First-principles data

[mBEEF] Ge4Se3SnTe2 (#1), neutral Ge-on-Te antisite (Ge_Te) (3-fold site), 30-atom cell, from the pure elements (remark: doubtful: it includes the strain energy of another functional's geometry): formation energy = 1.28 eV
[DFT-HSE06] ordered MoSe1.5Te0.5 (#160), neutral Se vacancy (V_Se) (site 3 of 3), 24-atom cell, from the pure elements (remark: doubtful: it includes the strain energy of another functional's geometry): formation energy = 3.40 eV
[DFT-PBEsol] CoPdSi4 (#166), neutral Co vacancy (V_Co), 24-atom cell, from the pure elements: formation energy = 3.13 eV
[OFR2] Mg2Pt9Zr (#123), neutral Mg vacancy (V_Mg), 24-atom cell, from the pure elements (remark: doubtful: it includes the strain energy of another functional's geometry): formation energy = 3.44 eV
[DFT-PBEsol] AgAuO4Sr2 (#12), neutral O self-interstitial (O_i), 24-atom cell, from the pure elements: formation energy = 0.72 eV
[BEEF-vdW] Ge2Nb5Sn (#69), neutral Sn self-interstitial (Sn_i), 32-atom cell, from the pure elements (remark: doubtful: it includes the strain energy of another functional's geometry): formation energy = 5.45 eV
[DFT-HSE06] Zr10MnSb5 (C2), neutral Zr vacancy (15-fold site), 32-atom cell, from the pure elements (remark: doubtful: it includes the strain energy of another functional's geometry): formation energy = 2.44 eV
[DFT-HSE06] Pd4GaAl3 (R3), neutral Ga-on-Pd antisite (13-fold site), 32-atom cell, from the pure elements (remark: doubtful: it includes the strain energy of another functional's geometry): formation energy = 1.69 eV
[HSE06+D3(BJ)] CdO8Sn7 (#38), neutral Sn vacancy (V_Sn) (site 3 of 5), 32-atom cell, from the pure elements (remark: doubtful: it includes the strain energy of another functional's geometry): formation energy = 2.60 eV
[DFT-PBEsol] Zr3Ta3Al2C4 (P3m1), neutral Zr vacancy (site 3 of 3), 36-atom cell, from the pure elements: formation energy = 6.26 eV
[MACE-MPA-0 (machine-learned potential)] Al2InN4Y (#82), neutral Y vacancy (V_Y), 40-atom cell, from the pure elements: formation energy = 7.05 eV
[DFT-PBEsol] GeLi2PbS3Se (#8), neutral Ge-on-Pb antisite (Ge_Pb), 32-atom cell, from the pure elements: formation energy = 1.08 eV
[r2SCAN+D3(BJ)-ATM] Ge3Sc10Te3 (#189), neutral Ge-on-Te antisite (Ge_Te), 32-atom cell, from the pure elements: formation energy = 0.03 eV
[PBEsol+D3] lutetium pyrosilicate (#92), neutral O vacancy (V_O) (site 4 of 4), 44-atom cell, from the pure elements (remark: doubtful: it includes the strain energy of another functional's geometry): formation energy = 5.86 eV
[DFT-r2SCAN] Mg2TaPd9 (P4/mmm), neutral Pd vacancy (site 4 of 4), 24-atom cell, from the pure elements: formation energy = 1.83 eV
[optB88-vdW] Ge5Si6Sn (#6), neutral Ge vacancy (V_Ge) (site 2 of 5), 24-atom cell, from the pure elements (remark: doubtful: it includes the strain energy of another functional's geometry): formation energy = 1.23 eV